Within r2SCAN + SOC, monoclinic lead sesquioxide (Pb2O3) (P2_1/c) (remark: The undoped crystal's own electrons and holes change the coefficient by 10 μV/K or more up to 10¹⁸ per cm³ at 900 K, and the second set's often at heavier doping and lower temperature too. Those values hang on the gap, and on giving electrons and holes the same relaxation time. r2SCAN usually makes a gap too narrow. HSE06 gives these bands a gap of 1.97 eV) is found to have an intrinsic charge-carrier density (ni, 900 K) of 1e+17 per cm³.
rhombohedral ordered CdSe0.2S0.8 (R3m) was studied in HSE06 + SOC, where its intrinsic charge-carrier density (ni, 900 K) equals 1e+15 per cm³.
D022 NbGa3 was studied in r2SCAN + SOC (remark: The undoped crystal's own electrons and holes change the coefficient by 10 μV/K or more up to 10²¹ per cm³ at 300 K, up to 10²¹ at 600 K and up to 10²¹ at 900 K, and the second set's often at heavier doping and lower temperature too. Those values, of which some even have their sign reversed, hang on the overlap, and on giving electrons and holes the same relaxation time. HSE06 gives these bands no gap), where its intrinsic charge-carrier density (ni, 300 K) equals 5e+20 per cm³, its intrinsic charge-carrier density (ni, 600 K) equals 5.7e+20 per cm³ and its intrinsic charge-carrier density (ni, 900 K) equals 6.7e+20 per cm³.
Within r2SCAN + SOC, monoclinic Zn2Si2AsP3 (C2) is found to have an intrinsic charge-carrier density (ni, 900 K) of 8.6e+15 per cm³.
Within HSE06 + SOC, chalcopyrite CdSiAs2 (I-42d) is found to have an intrinsic charge-carrier density (ni, 900 K) of 1.8e+15 per cm³.
Within DFT-HSE06, cubic ErPtSb (F-43m) is found to have an intrinsic charge-carrier density (ni, 600 K) of 2.9e+16 per cm³ and an intrinsic charge-carrier density (ni, 900 K) of 7.8e+17 per cm³.
orthorhombic Sr3Rh8B6 (Fmmm) was studied in HSE06 + SOC, where its intrinsic charge-carrier density (ni, 300 K) equals 1.6e+21 per cm³, its intrinsic charge-carrier density (ni, 600 K) equals 1.6e+21 per cm³ and its intrinsic charge-carrier density (ni, 900 K) equals 1.8e+21 per cm³.
orthorhombic Ag2SnTe3 (Cmc2_1) was studied in HSE06 + SOC, where its intrinsic charge-carrier density (ni, 300 K) equals 1.4e+15 per cm³, its intrinsic charge-carrier density (ni, 600 K) equals 2.2e+17 per cm³ and its intrinsic charge-carrier density (ni, 900 K) equals 2.4e+18 per cm³.
Within r2SCAN + SOC, rhombohedral K4CdAs2 (R-3m) (remark: The undoped crystal's own electrons and holes change the coefficient by 10 μV/K or more up to 10¹⁹ per cm³ at 900 K, and the second set's often at heavier doping and lower temperature too. Those values, of which some even have their sign reversed, hang on the gap, and on giving electrons and holes the same relaxation time. r2SCAN usually makes a gap too narrow. HSE06 gives these bands a gap of 1.28 eV) is found to have an intrinsic charge-carrier density (ni, 600 K) of 7.2e+15 per cm³ and an intrinsic charge-carrier density (ni, 900 K) of 3.3e+17 per cm³.
monoclinic Sr2Ca3P4 (P2_1/c) was studied in HSE06 + SOC, where its intrinsic charge-carrier density (ni, 900 K) equals 4.4e+16 per cm³.
Within r2SCAN + SOC, cubic ThRu4P12 (Im-3) (remark: The undoped crystal's own electrons and holes change the coefficient by 10 μV/K or more up to 10¹⁸ per cm³ at 300 K, up to 10¹⁹ at 600 K and up to 10²⁰ at 900 K, and the second set's often at heavier doping and lower temperature too. Those values hang on the gap, and on giving electrons and holes the same relaxation time. r2SCAN usually makes a gap too narrow. HSE06 gives these bands a gap of 0.37 eV) is found to have an intrinsic charge-carrier density (ni, 300 K) of 6.1e+17 per cm³, an intrinsic charge-carrier density (ni, 600 K) of 1.2e+19 per cm³ and an intrinsic charge-carrier density (ni, 900 K) of 3.7e+19 per cm³.
rhombohedral CdZnSeS (R3m) was studied in r2SCAN + SOC (remark: The undoped crystal's own electrons and holes change the coefficient by 10 μV/K or more up to 10¹⁸ per cm³ at 900 K, and the second set's often at heavier doping and lower temperature too. Those values hang on the gap, and on giving electrons and holes the same relaxation time. r2SCAN usually makes a gap too narrow. HSE06 gives these bands a gap of 1.49 eV), where its intrinsic charge-carrier density (ni, 600 K) equals 1e+15 per cm³ and its intrinsic charge-carrier density (ni, 900 K) equals 5.5e+16 per cm³.
Within HSE06 + SOC, rhombohedral Li2BaCd2Ge2 (R-3m) is found to have an intrinsic charge-carrier density (ni, 300 K) of 8.2e+20 per cm³, an intrinsic charge-carrier density (ni, 600 K) of 8.5e+20 per cm³ and an intrinsic charge-carrier density (ni, 900 K) of 9.1e+20 per cm³.
Within r2SCAN + SOC, monoclinic indium antimonate (InSbO4) (P2_1/c) is found to have an intrinsic charge-carrier density (ni, 900 K) of 1.6e+15 per cm³.
Within r2SCAN + SOC, CuAlSnS4 (Imma) (remark: The undoped crystal's own electrons and holes change the coefficient by 10 μV/K or more up to 10¹⁸ per cm³ at 600 K and up to 10¹⁹ at 900 K, and the second set's often at heavier doping and lower temperature too. Those values, of which some even have their sign reversed, hang on the gap, and on giving electrons and holes the same relaxation time. r2SCAN usually makes a gap too narrow. HSE06 gives these bands a gap of 1.46 eV) is found to have an intrinsic charge-carrier density (ni, 600 K) of 7.6e+16 per cm³ and an intrinsic charge-carrier density (ni, 900 K) of 2.2e+18 per cm³.
K4OBr2 (I4/mmm) was studied in r2SCAN + SOC, where its intrinsic charge-carrier density (ni, 900 K) equals 2.8e+16 per cm³.